Computed values

With transition-state theory on PBEsol, we obtain for an individual Mg adatom at the Rh(111) B-step with triangular microfacets (remark: the same calculation in r2SCAN+rVV10 missed its lab check on barriers; only a scale, as the barrier is under 3 kT) a rate per path of hopping on the terrace (100 °C) of 1.9e+11 s⁻¹, a rate per path of hopping on the terrace (250 °C) of 4e+11 s⁻¹ and a rate per path of hopping on the terrace (400 °C) of 6.1e+11 s⁻¹.
Calculations on a single Pd adatom at a type-A step edge (square microfacet) of Al(111) with transition-state theory on RPBE with r2SCAN+rVV10's prefactor (remark: the same calculation in r2SCAN+rVV10 missed its lab check on barriers; the adatom is metastable, as it's lower once it enters or rearranges the surface) yield a rate per path of hopping on the terrace (25 °C) of 1.1e+11 s⁻¹.
Calculations on an individual Mo adatom at the Pd(111) B-step with triangular microfacets with transition-state theory on r2SCAN+rVV10 with PBEsol's prefactor (remark: this method missed its lab check on barriers; the adatom is metastable, as it's lower once it enters or rearranges the surface; functionals disagree on its spin; the slab's magnetism may be an artefact) yield a rate per path of hopping on the terrace (25 °C) of 1.3e+11 s⁻¹.
With transition-state theory on RPBE, we obtain for a single Bi adatom at a type-A step edge (square microfacet) of Co(0001) (remark: the same calculation in r2SCAN+rVV10 missed its lab check on barriers; only a scale, as the barrier is under 3 kT) a rate per path of hopping on the terrace (25 °C) of 8.9e+10 s⁻¹, a rate per path of hopping on the terrace (100 °C) of 1.4e+11 s⁻¹, a rate per path of hopping on the terrace (250 °C) of 2.2e+11 s⁻¹ and a rate per path of hopping on the terrace (400 °C) of 2.9e+11 s⁻¹.
With transition-state theory on PBEsol, we obtain for a single Pt adatom at a B step (with a triangular microfacet) of Ru(0001) (remark: the same calculation in r2SCAN+rVV10 missed its lab check on barriers) a rate per path of hopping on the terrace (25 °C) of 4.4e+06 s⁻¹, a rate per path of hopping on the terrace (100 °C) of 6e+07 s⁻¹, a rate per path of hopping on the terrace (250 °C) of 1.2e+09 s⁻¹ and a rate per path of hopping on the terrace (400 °C) of 6.2e+09 s⁻¹.
Calculations on a single Fe adatom at a type-A step edge (square microfacet) of Au(111) with transition-state theory on r2SCAN+rVV10 (remark: this method missed its lab check on barriers; the adatom is metastable, as it's lower once it enters or rearranges the surface) yield a rate per path of hopping on the terrace (25 °C) of 4.6e+10 s⁻¹ and a rate per path of hopping on the terrace (100 °C) of 9.8e+10 s⁻¹.
Calculations on a single Sn adatom at a type-A step edge (square microfacet) of Ir(111) with transition-state theory on PBEsol with r2SCAN+rVV10's prefactor (remark: the same calculation in r2SCAN+rVV10 missed its lab check on barriers; only a scale, as the barrier is under 3 kT) yield a rate per path of hopping on the terrace (400 °C) of 1.2e+11 s⁻¹.
With transition-state theory on r2SCAN+rVV10, we obtain for a lone Zn adatom at a B-type step edge on the Zn(0001) surface (remark: this method missed its lab check on barriers; only a scale, as the barrier is under 3 kT) a rate per path of hopping on the terrace (25 °C) of 2.8e+11 s⁻¹, a rate per path of hopping on the terrace (100 °C) of 3.4e+11 s⁻¹, a rate per path of hopping on the terrace (250 °C) of 4.2e+11 s⁻¹ and a rate per path of hopping on the terrace (400 °C) of 4.8e+11 s⁻¹.
Calculations on an individual Pt adatom at the Ag(111) B-step with triangular microfacets with transition-state theory on RPBE with r2SCAN+rVV10's prefactor (remark: the same calculation in r2SCAN+rVV10 missed its lab check on barriers; the adatom is metastable, as it's lower once it enters or rearranges the surface; only a scale, as the barrier is under 3 kT) yield a rate per path of hopping on the terrace (25 °C) of 2.2e+11 s⁻¹, a rate per path of hopping on the terrace (100 °C) of 3.1e+11 s⁻¹, a rate per path of hopping on the terrace (250 °C) of 4.6e+11 s⁻¹ and a rate per path of hopping on the terrace (400 °C) of 5.7e+11 s⁻¹.
Calculations on a single Zn adatom at a close-packed step of Ni(100) with transition-state theory on RPBE (remark: the same calculation in r2SCAN+rVV10 missed its lab check on barriers) yield a rate per path of hopping on the terrace (25 °C) of 1.6e+06 s⁻¹, a rate per path of hopping on the terrace (100 °C) of 3e+07 s⁻¹, a rate per path of hopping on the terrace (250 °C) of 8.6e+08 s⁻¹ and a rate per path of hopping on the terrace (400 °C) of 5.5e+09 s⁻¹.
With transition-state theory on PBEsol, we obtain for a single Nb adatom at a B step (with a triangular microfacet) of Ti(0001) (remark: the same calculation in r2SCAN+rVV10 missed its lab check on barriers; the adatom is metastable, as it's lower once it enters or rearranges the surface; the program warned about an electronic state; only a scale, as the barrier is under 3 kT) a rate per path of hopping on the terrace (25 °C) of 5.8e+11 s⁻¹, a rate per path of hopping on the terrace (100 °C) of 7.8e+11 s⁻¹, a rate per path of hopping on the terrace (250 °C) of 1.1e+12 s⁻¹ and a rate per path of hopping on the terrace (400 °C) of 1.3e+12 s⁻¹.
Calculations on a single Ni adatom at a close-packed step of Pt(100) with transition-state theory on RPBE with r2SCAN+rVV10's prefactor (remark: the same calculation in r2SCAN+rVV10 missed its lab check on barriers) yield a rate per path of hopping on the terrace (25 °C) of 0.0039 s⁻¹, a rate per path of hopping on the terrace (100 °C) of 4.1 s⁻¹, a rate per path of hopping on the terrace (250 °C) of 11000 s⁻¹ and a rate per path of hopping on the terrace (400 °C) of 910000 s⁻¹.